Calculated properties

formula	symmetry	system	method	remark	result
intermetallic Ag₇AuAl₆	Amm2	-	mBEEF	doubtful: it includes the strain energy of another functional's geometry	energy relative to the composition-weighted average of Au₄Al₃ and Ag₄Al₃ in their I4/mmm forms 1.239 meV/atom
sodium gallium germanide Na₅GaGe₂	P2₁/m	(100) surface, 11.1 Å slab	r²SCAN	-	surface energy σ 0.38 J m-2
Mg2Al2S3Te2	P-3m1	sheet, 1 layer	rVV10	-	E_vac − E_CBM 3.00 eV
intermetallic CoPt₂Cu₄ (100)	Immm	6.7 Å slab	WC	doubtful: it includes the strain energy of another functional's geometry	surface energy σ 2.29 J m-2
intermetallic Mg₅In₂Ga	C2/m	V_Mg× defect (next to 4 Ga and 8 Mg), 32-atom simulation cell	HSE	-	D(E) averaged from about 0.4 eV below to about 0.4 eV above E_F 0.330 states/eV per atom
yttrium scandium indium nitride YSc₄InN₆	Pm	C_N defect (next to 1 In, 3 Sc and 2 Y), 1 out of 12	AM05	doubtful	M_tot per cell 0.244 Bohr magnetons; largest on-site spin moment 0.054 Bohr magnetons
Rh2ZnIn5	P42/m	-	PET-OMAD-S (machine-learned potential)	-	softest optical mode frequency at q = 0 (negative if unstable) 42.15 cm⁻¹
ordered La₂Br₂.₅Cl₀.₅	C2/m	V_Br× defect (site 2 of 3), 30-atom supercell, elemental reference states	r²SCAN	-	defect formation energy 4.27 eV
intermetallic W₃AgRh₈	P1̄	intermediate defect pair	vdW-DF3-opt1	-	D(E) averaged from about 0.4 eV below to about 0.4 eV above E_F 0.721 states/eV per atom
Sr4Ag3AuBi4	P-43m	-	SevenNet-l3i5 (machine-learned potential)	-	formation energy -0.62 eV/atom
Cu8In3Sn	Cm	-	BEEF-vdW	-	D(E) averaged from about 0.4 eV below to about 0.4 eV above E_F 0.230 states/eV per atom
TiCo2Al3	P4/mmm	-	HSE	-	D(E) averaged from about 0.4 eV below to about 0.4 eV above E_F 0.348 states/eV per atom
strontium ruthenium iridium oxide Sr₈RuIrO₁₂	R3̄	-	GGA-PBEsol	-	average volume per atom 14.5 A^3/atom
intermetallic TiVCrMn	P4mm	-	HSE12s	doubtful: a missing or small moment may come from starting with too little spin, or none	D(E) averaged from about 0.2 eV below to about 0.2 eV above E_F 0.870 states/eV per atom
LaAg2Zn2	-	(100) film, about 8 Å thick (on the ordered crystal's own axes)	LDA	-	work function φ 3.86 eV
intermetallic NiCu₄Al₂ (112̄0)	R3m	4.0 Å slab	HSE	-	D(E) averaged from about 0.2 eV below to about 0.2 eV above E_F 0.365 states/eV per atom